HfAl in Cmcm, interstitial N next to a vacancy of Al, in a hole beside the vacant site
functional: PBEsol + defect scattering theory
remark: not checked against measurements
Δρ0,avg/c in the dilute limit: 31.2 μΩ cm per at.%

pristine (001) facet of monoclinic-phase HfO2, ordered monolayer of the thiol C6HF5S (R-SH → RS* + H*, R = pentafluorophenyl, H* on a surface anion), 3.79 molecules per nm², 2 per cell
functional: r2SCAN+rVV10 on rev-vdW-DF2 geometries
remark: this kind of calculation missed its lab check; such changes were mostly too negative; the surface may rebuild to a lower form
surface-dipole contribution to the work function change on coating (vacuum-level step, no band bending): 0.53 eV

amorphous SiO2 with 4.1 OH/nm², band of the symmetric C-H stretch of CH3 bonded to C (mixed with the antisymmetric C-H stretch of CH2 bonded to C and N; the higher in wavenumber of 2 such; one mode per cell) at the reacting site before the step (O)2Hf(NEtMe)2* + H2O → (O)2Hf(NEtMe)(OH)* + HNEtMe (earlier: Hf(NEtMe)4 binds at O-H and loses NEtMe as HNEtMe, then the grafted group loses NEtMe as HNEtMe to another O-H), 1.5 nm² cell
functional: GGA-PBEsol
remark: such values missed their lab check in r2SCAN+rVV10; one small patch, and a learned potential made the glass
wave number (harmonic): 2957 cm⁻¹

reaction H3PO4 + Si(OH)2(CH2OH)(OSiH3) → Si(OH)2(CH2OH)(OP(O)(OH)2) + SiH3(OH) in aqueous solution, undissociated molecules at 1 mol/L in pure water, no explicit solvent
functional: ωB97M-V/C-PCM//B3LYP-D4
remark: checked against only a few measurements
ΔG_rxn at 25 °C: -0.4 kJ mol⁻¹

a-Ga2O3 with interstitial O, at a site where it rests at charge 0 as a peroxide ion, with O bonded to Ga at 1.97 Å, Ga at 1.98 Å, and O bonded to Ga at 1.94 Å, Ga at 1.95 Å, Fermi level at the conduction band minimum, against ½O2
functional: DD-PBE0
remark: a learned potential made the glass; not checked against measurements, and a related check on crystals missed; one site in one model; includes a lasting rearrangement of the glass
ΔEf (charge -2): -3.44 eV

diffusion of host Ru atoms along the [1-210](10-13) STGB of HCP ruthenium
functional: r²SCAN
remark: this method missed its lab check
vacancy formation energy of Ru: 1.98 eV
SIA formation energy of Ru: 4.39 eV

adsorbate-free Rh(111) surface, ordered monolayer of the phosphonic acid C4H11O3P (R-PO(OH)2 → RPO3* + H2, R = butyl)
functional: optB88-vdW on rev-vdW-DF2 geometries
remark: not checked against measurements; a small difference, which magnifies errors
differential reaction energy per molecule from 3.22 to 4.02 molecules/nm² (negative = favorable): -1.1 eV
differential reaction energy per molecule from 4.02 to 4.60 molecules/nm² (negative = favorable): -1.2 eV

ZrSiO4 in I41/amd, Al on Si's site next to P on Si's site, in its lowest form at each charge
functional: HSE
remark: the pair may not be bound; not checked against measurements
relaxation volume (charge state -2, electron reservoir at the VBM): 11.3 Å³
relaxation volume ΔV_rel of the -2 charge state, Fermi energy at the conduction band edge: 2.5 Å³
rate of change of the formation energy with equibiaxial tensile strain in (001), charge -2, Fermi level at the top of the valence band: -72 meV/%
lowest slope of formation energy vs. tensile strain among defect orientations, uniaxial stress along [100], charge -2, Fermi level at the valence band maximum: -46 meV/%
max. dE_f/dε over orientations (uniaxial stress ∥ [100], tensile ε > 0, q = -2, EF = E_VBM): -23 meV/%

InGaZnO4 in the amorphous phase, In atom (bonded to 5 O; to 6 O without the defect; 2.53 Å from the defect) at an O vacancy holding one H (charge -1; as H on metal; the missing O was bonded to 3 In and 1 Zn; nearest metals In at 1.7 Å, Zn at 1.7 Å, In at 2.1 Å, In at 2.5 Å and Ga at 3.6 Å)
functional: HSE06 on r2SCAN geometries
remark: such values missed their lab check, which had only other elements; a learned potential made the glass; it may ionize in a larger cell; metals trap two of the electrons, and in HSE06 such forms are almost never as stable as charge +1
¹¹⁵In nuclear quadrupole coupling constant (C_Q): 155 MHz

Ga-on-Hf substitutional defect near the amorphous HfO2/amorphous InGa3Zn2O8 heterointerface, 0.5 Å into the amorphous HfO2 from interface 1, at a site bonded to 6 O, Fermi level at the VBM of amorphous InGa3Zn2O8, against α-Ga and hcp Hf
functional: HSE
remark: one site in one model; not converged with the cell's size; a hybrid's energy for a metal is a doubtful reference; not checked against measurements
ΔEf, charge state 0: 7.26 eV
ΔEf, charge state -1: 8.48 eV

(111) surface of silicon with every outermost atom terminated by a single fluorine atom, etch step (*Si)2SiF2 + Br2(g) → (*Si)SiBrF2 + *SiBr (Br2 breaking the Si-Si back bond; once the site has reacted with 1 F2), 1.15 nm² cell
functional: r2SCAN+rVV10
remark: this method missed its lab check on barriers; a lower path may exist; an adsorbed atom starts beneath the surface; other bonds change too
reverse barrier: 1.62 eV

Mo((CH3)3CN)2(N(CH3)2)2* dissociating to Mo((CH3)3CN)(N(CH3)2)2* + (CH3)3CN* on Mo(321) with θ(O) = 7.8 nm⁻², 1.67 nm² cell
functional: optB88-vdW//rev-vdW-DF2
remark: the same calculation in rev-vdW-DF2 missed its lab check on clean surfaces' barriers; the clean surface's value is doubtful
difference in gas-referenced transition-state energy between the covered and clean surfaces (covered − clean): 1.95 eV

HfF4(100), ligand transfer F* + Ga(CH3)3 → CH3* + GaF(CH3)2, which hands CH3 to a top Hf atom (originally bonded to 6 F), 1.52 nm² cell
functional: ωB97M-V//r2SCAN+rVV10
remark: r2SCAN+rVV10 missed its lab check on barriers; a lower path may exist; a more strongly bound state lies off this path
Ea,overall (largest rise from any state to a later one, incl. desorption): 2.06 eV

reaction Al(CH3CH(CH2)CH3)3* → Al(CH3CH(CH2)CH3)2* + CH3CH(CH2)CH3* on Al-terminated RuAl(100) precovered with 1.9 acac per nm², 1.61 nm² cell, acac: acetylacetonate
functional: r2SCAN+rVV10//rev-vdW-DF2
remark: the same calculation in rev-vdW-DF2 missed its lab check on clean surfaces' barriers; the barrier may be too high, as the path starts above the reactants' lowest state; only an estimate, as no saddle converged
reaction barrier measured from the adsorbed reactant: 0.92 eV

HfO2/SiO2 dielectric stack on the (001) surface of Si0.75Ge0.25 constrained in plane to the Si lattice constant, Si dangling bond (backed by one Ge, one O and one Si) with Al in place of the Si (charge 0; 0.7 Å into the Si0.75Ge0.25 from the Si0.75Ge0.25/SiO2 interface at the channel's upper face; nearest its centre are Al at 0.0 Å, O at 1.7 Å and Si at 2.4 Å) in a stack
functional: PBEsol on HSE06 geometries
remark: atoms' shifts narrowly missed their lab check; one small model of the interface; the alloy is an ordered stand-in
initial-state Ge 2p XPS shift produced by the defect at a single atomic site 3.4 Å from its center: 0.02 eV
initial-state Ge 2p XPS shift produced by the defect at a single atomic site 3.5 Å from its center: 0.02 eV
initial-state Si 2p XPS shift produced by the defect at a single atomic site 3.6 Å from its center: 0.19 eV
initial-state Si 2p XPS shift produced by the defect at a single atomic site 3.8 Å from its center: -0.05 eV
initial-state Si 2p XPS shift produced by the defect at a single atomic site 3.9 Å from its center: -0.07 eV
initial-state O 1s XPS shift produced by the defect at a single atomic site 4.0 Å from its center: 0.01 eV

Mn diffusion along the Σ5(310)[001] STGB in fcc Ir
functional: GGA-PBEsol
remark: the same calculation in r2SCAN missed its lab check
activation energy for diffusion along [1-30] (including any defect formation energy): 2.23 eV